| Formula | Case | Functional | Remark | Solute segregation energy, referenced to a substitutional site in bulk Rh (negative values favour segregation) [eV] |
|---|---|---|---|---|
| Pd at the Rh(111)/β-Si3N4(0001) coincidence interface | solute on an Rh site, 3.2 Å from the interface, 1.56 nm²/solute, 25:3 matched surface cells, rotated 30°, Si3N4 strained by 2%/2% | DFT (r2SCAN) | not checked against measurements; an idealized interface, with no sites tried inside the Si3N4 | -0.06 |